trigonal NaMgSbI₆ in P312 by r2SCAN meta-GGA -> calculated band gap 2.59 eV
orthorhombic LiAgIn₂Se₄ in Ama2 by HSE06 hybrid DFT -> calculated band gap 0.24 eV
orthorhombic copper zinc silicon selenide in Pmn2₁, biaxial ε_∥ = -1%, (010) plane by r2SCANh -> calculated band gap 1.67 eV [measured: unstrained Cu2ZnSiSe4 (wurtz-stannite, Pmn21): band gap = 2.2 eV (indirect, E parallel to c, extrapolated to 0 K)]
trigonal Hf₂Mn₄Al₃ in P3̄m1, NM calculation by MS-B86bl -> calculated band gap 0.00 eV
trigonal Cd₃PbSeTe₃ in P3m1, with the lattice vectors of Cd₃HgSeTe₃ by evGW0@r2SCAN -> calculated band gap 1.41 eV
hexagonal zinc telluride in P6₃mc, input structure: variant 1 in space group P63mc by DFT (PBEsol) -> calculated band gap 1.24 eV [measured: ZnTe (cubic, F-43m): band gap = 2.26 eV (300 K)]
Ga2SeS in Cm by HSE06+D3 -> calculated band gap 2.07 eV
Pb2CdSnSe2S2 in Pm, -0.8% biaxial strain in the (100) plane by SOGGA11 -> calculated band gap 0.00 eV
cubic vanadium(IV) telluride in Pa3̄ by PBEsol+DMFT -> calculated band gap 1.32 eV
tetragonal Gd₂NiAl₄Si₂ in I4/mmm by MS-B86bl -> calculated band gap 0.00 eV
3R-MoS2 in R3m, +2.25% shear strain between [11-20] and [0001] by r2SCAN+rVV10 -> calculated band gap 1.02 eV
monoclinic AlCu₅ in P2/m, with the lattice vectors of NiCu₅ by HSE06 hybrid DFT -> calculated band gap 0.00 eV